With r²SCAN+rVV10, we obtain for tricarbonyl(trimethylenemethane)ruthenium adsorbed on low-cristobalite SiO2(101) carrying 4.9 single (non-geminal) silanols per nm² (simulation cell cross-section 1.63 nm²) a closest O···H contact, O of the molecule to H of the surface of 2.05 Å and a net Bader charge of the adsorbed molecule of 0.04 e.

Calculations on tricarbonyl(2,3-dimethylbutadiene)ruthenium adsorbed on Si-H/NH-terminated β-Si3N4(0001) (6.0 and 6.0 nm⁻², respectively) (simulation cell cross-section 1.50 nm²) with r²SCAN+rVV10 yield a closest O···H contact, O of the molecule to H of the surface of 2.41 Å and a net Bader charge of the adsorbed molecule of -0.02 e.

Calculations on (cyclopentadienyl)trimethoxohafnium adsorbed on a full inhibitor layer of (dimethylamino)trimethylsilane (bound by SiMe3(NMe2) + H* → SiC3H9* + C2H7N; 2.5 per nm²), less one molecule per cell, on amorphous HfO2 with 6.7×10¹⁴ OH/cm² (simulation cell cross-section 1.19 nm²) with r²SCAN+rVV10 (remark: one patch of a glass that a learned potential made) yield a closest O···H contact, O of the molecule to H of the surface of 1.58 Å, a closest Hf···O contact, Hf of the molecule to O of the surface of 2.40 Å, a closest O···Hf contact, O of the molecule to Hf of the surface of 2.35 Å, a height of the precursor Hf atom above the topmost heavy atom of the undisturbed layer of -2.6 Å and a net Bader charge of the adsorbed molecule of 0.04 e.